DFT results

DFT (r2SCAN) predicts that Sr4Ir6O19 (I23) has a magnetization M of 0.0 μB per atom.
the study of adsorption in BEEF-vdW (on RPBE's structures) gives the (01-12) surface of HfN3Ti2 (P-3m1) (slab: large) a Bayesian error estimate σ for the adsorption energy of hydrogen (BEEF-vdW) of 0.22 eV.
DFT (r2SCAN) gives NiPt3 (P6_3/mmc) a mass density of 18.46 g/cm³, an energy relative to the most stable decomposition products of 72 meV/atom, an E_coh per atom of 5.45 eV atom⁻¹ and an electronic DOS g(E_F) of 0.95 per eV per atom.
DFT (r2SCAN) predicts that the (001) surface of Ti2AuN (Cmcm) has a γ_surf of 1.8 J/m^2.
r2SCAN+U gives CaMnO4 (I4_1/amd) a mass density of 3.25 g/cm³ and an energy relative to the most stable decomposition products of 144 meV/atom.
DFT (r2SCAN) predicts that the (10-11) surface of BCuIr2 (P6_3/mmc) has a γ_surf of 2.2 J/m^2.
r2SCAN+rVV10 gives C2MgN4Zn (I2_12_12_1) a mass density of 2.68 g/cm³, an energy relative to the most stable decomposition products of 58 meV/atom and an E_coh per atom of 5.18 eV atom⁻¹.
DFT (r2SCAN) predicts that a neutral Mg vacancy in Mg2Ir5ZnB2 (P4/mbm) (Mg-rich) has a defect formation enthalpy ΔH_f of 3.4 eV.